Computed values

triclinic Na2Si4O9 (space group P-1, No. 2) / r2SCAN+rVV10 / volume 13.5 Å³/atom
Mg25Al2O28 (space group R-3m) / DFT-r2SCAN / bulk modulus 165 GPa
Ge2SiSe4Br4 (space group P2221), S on Br's site / r2SCAN+rVV10, against HSE06's band edges / defect's acceptor level, above the valence-band top 1.59 eV / defect's deepest level, from the nearer band edge 1.19 eV / peak of the defect's emission 0.76 eV / defect's classical barrier to capture 0.33 eV
monoclinic Al2TeSe2 (space group Cc, No. 9) / r2SCAN+rVV10 / bulk modulus 35 GPa
monoclinic MgZn10Al18HfO40 (space group C2/m, No. 12) / DFT-r2SCAN / density 4.86 g/cm³ / energy above competing phases 43 meV/atom / cohesive energy 5.72 eV/atom
cubic Ba2La2Bi3 (space group I213, No. 199) / r2SCAN+rVV10 / volume 37.6 Å³/atom
hexagonal Ir3B (space group P63/mmc, No. 194), (10-10) face / DFT-r2SCAN / surface energy 2.18 J/m2
cubic TaMnCoAl (space group F-43m, No. 216), (111) face, spin-restricted / DFT-r2SCAN (remark: may be polar) / surface energy 3.45 J/m2